First-principles data

* MoPd4 [I4/m]: PBEsol bulk modulus B0 234 GPa
* Cd2Zn3Se5 [I-4m2]: r²SCAN+rVV10 volume per atom 25 Å³ per atom
* elpasolite Cs2KAlF6 [Fm-3m]: PBEsol formation energy from the elements -3.2 eV/atom
* Sn3ZrS7Te [P3m1]: optB86b-vdW (remark: doubtful: it includes the strain energy of another functional's geometry) formation energy from the elements -0.7 eV/atom
* SrMgZnSi2 [I-4m2]: OFR2 volume per atom 20 Å³ per atom
* HfZrS3Se [Pm], -1% [001] uniaxial strain: PET-OMat-S+D3(BJ) (machine-learned potential) volume per atom 22 Å³ per atom
* Mg3ZnO4 [Pmmm]: PBEsol on HSE06 bands+SOC spherically averaged electron mobility μn (300 K) 243.5 cm² V⁻¹ s⁻¹, electron mobility parallel to the applied stress at 300 K 249.0 cm² V⁻¹ s⁻¹, average electron mobility perpendicular to the stress at 300 K 240.8 cm² V⁻¹ s⁻¹
* TeP2O6F2 [P-3], +1% (0001) biaxial strain, out-of-plane dimension fixed: HSE06+D3 (remark: without LO-TO splitting) highest optical phonon frequency at Γ 1089 cm⁻¹